First-principles data

Task: estimate the HSE06 result for the C(Si)–N(i) center in Si (charge 0, spin 1/2, about C1 symmetry, nucleus: Si with 1 N at 1.73 Å, 1 C at 1.91 Å and 1 Si at 2.37 Å, with the most spin).
Answer: net spin on the atom (in its Voronoi cell) 0.422 electrons, net s spin on the atom (in its PAW sphere) 0.029 electrons, net p spin on the atom (in its PAW sphere) 0.142 electrons and net d spin on the atom (in its PAW sphere) 0.005 electrons